Calculations on an isolated Cu adatom on Cu(100) with 0.25 ML of Ga substituted into the surface layer with r2SCAN+rVV10 (remark: the added element's arrangement is assumed) yield a distance to the nearest Cu atom (at the easiest hop's saddle) of 2.28 Å, a height above the clean surface's outermost atom (at the easiest hop's saddle) of 1.70 Å, a Bader charge (at the easiest hop's saddle) of 0.03 e and a magnitude of its Hirshfeld spin moment (at the easiest hop's saddle) of 0.00 μB.